Simulation summary

crystal  case  functional  remark  result
T-phase (P42/nmc) HfO2 (101) film with 10 layers of metal ions and vacuum on both sides  bare slab, Miller indices for a 3.6 × 3.6 × 5.2 Å cell  r²SCAN+rVV10  not checked against measurements  spacing between cation layers 1 and 2 (counted from the surface, mean of both faces) 2.876 Å; spacing between cation layers 2 and 3 (counted from the surface, mean of both faces) 2.927 Å; spacing between cation layers 3 and 4 (counted from the surface, mean of both faces) 2.931 Å; spacing between cation layers 4 and 5 (counted from the surface, mean of both faces) 2.934 Å; spacing between cation layers 5 and 6 (counted from the surface, mean of both faces) 2.935 Å
free-standing Hf0.5Zr0.5O2 slab (parent phase: monoclinic P21/c, orientation: (111), cation layers: 8)  layer-by-layer Hf/Zr alternation, 4 O per surface exchanged for F (2 F per O) in a 49 Å² cell  r²SCAN+rVV10  not checked against measurements  spacing between cation layers 1 and 2 (counted from the face with the higher vacuum level) 2.906 Å; spacing between cation layers 2 and 3 (counted from the face with the higher vacuum level) 2.825 Å; spacing between cation layers 3 and 4 (counted from the face with the higher vacuum level) 2.825 Å; spacing between cation layers 4 and 5 (counted from the face with the higher vacuum level) 2.824 Å; spacing between cation layers 5 and 6 (counted from the face with the higher vacuum level) 2.826 Å; spacing between cation layers 6 and 7 (counted from the face with the higher vacuum level) 2.826 Å
a free-standing (001) film of 6 cation layers cut from tetragonal (P42/nmc) ZrO2  indexed on a 3.6 × 3.6 × 5.2 Å cell, with 2 H2O taken up on each face per 26 Å² cell  r²SCAN+rVV10  not checked against measurements; the film left that phase as it relaxed, and what it became depends on the search  spacing between cation layers 1 and 2 (counted from the surface, mean of both faces) 2.695 Å; spacing between cation layers 2 and 3 (counted from the surface, mean of both faces) 2.680 Å; spacing between cation layers 3 and 4 (counted from the surface, mean of both faces) 2.683 Å